Computed values

| crystal | symmetry | functional | remark | E_f [eV/atom] |
|---|---|---|---|---|
| tetragonal FeTe | P4/nmm | BLYP | it relaxed far from the starting structure | -0.1 |